Co<sub>3</sub>Ir (P6<sub>3</sub>/mmc), (0001) slab, 8.2 Å film
functional: PBEsol
density of states within about 0.2 eV of the Fermi level: 1.351 states/eV per atom
spin polarisation near the Fermi level: -25.80 %
largest spin moment on one atom: 1.754 μB